First-principles data

CH$_3$CH$_2$C* → CH$_3$CHC* + H* on Ir(211) was studied in harmonic transition-state theory on RPBE//rev-vdW-DF2, where its lg(k$_{fwd}$/s⁻¹) at 200 °C equals 7.6, its lg(k$_{fwd}$/s⁻¹) at 300 °C equals 8.5, its lg(k$_{fwd}$/s⁻¹) at 400 °C equals 9.1 and its log₁₀(k_−1/s⁻¹), reverse step, per site with θ = 1 for each reacting adsorbate, T = 300 °C equals 6.4.